Computed values

[HISS] TaRuNi4 (No. 216): electronic density of states near the Fermi level (within about 0.2 eV) = 0.593 states/eV per atom, degree of spin polarisation around EF = -33.04 %, largest atomic spin magnetic moment = 1.818 μB
[DFT-LDA] Al4TeSe5 (C2): electron effective mass m* = 0.08 m0
[rev-vdW-DF2] Ge2Te3 (No. 162), +1.5% [0001] uniaxial strain, lateral dimensions fixed: calculated electronic band gap = 0.0 eV
[vdW-DF2] Fe5PdNi6 (Cmmm), -4.5% uniaxial strain along [100]: electronic density of states near the Fermi level (within about 0.4 eV) = 0.983 states/eV per atom, degree of spin polarisation around EF = -30.22 %, largest atomic spin magnetic moment = 2.558 μB
[PBEsol+DMFT] Mn6ZnSn (No. 187), at the lattice parameters of Mn6ZnGe: maximum dynamically screened moment of a d shell in the paramagnetic state = 1.336 μB, max. instantaneous d moment = 2.318 μB, quasiparticle mass enhancement factor m*/mb = 3.107
[vdW-DF] Sc5Co (No. 12), (001) biaxial strain, ε = +0.5%: electronic density of states near the Fermi level (within about 0.2 eV) = 1.354 states/eV per atom
[r2SCAN meta-GGA] ScZr4TiSn4 (No. 83): V/N = 22 Å³/atom
[rVV10] NbTiMoS6 (P3m1), -1% biaxial strain in the (0001) plane (remark: doubtful: the average over energy may be far from the value at the Fermi level itself, and can even change the other way): electronic density of states near the Fermi level (within about 0.2 eV) = 0.477 states/eV per atom
[PBEsol+D3] gamma-Ge3N4 (Fd-3m), -2.4% biaxial strain in the (110) plane: calculated direct gap Eg,dir = 1.916 eV
[r2SCAN meta-GGA] NbPt (No. 10), at the lattice parameters of NbRh: average distance from each atom to its closest neighbor = 2.771 Å, mean Pt-site bond distance (CN = 12) = 2.809 Å
[HSE06 hybrid DFT] Y3ScO6 (R3): electron effective mass m* = 0.61 m0
[DFT (PBEsol)] Ti2Co (No. 139), [110] axis strained uniaxially by +1.2% (remark: doubtful): net magnetic moment μ = 0.1 μB/atom